First-principles data

Compound  Space group  Functional  Result
molybdenum cobalt silicide Mo4Co3Si5  Amm2  r²SCAN  crystal density 7.97 g/cm3; energy above the convex hull of competing phases 53 meV atom⁻¹; energy of cohesion 5.39 eV per atom; DOS(E_F) 0.59 per eV per atom
hafnium telluride Hf3Te5  R-3m  r²SCAN+rVV10  E_form -0.83 eV per atom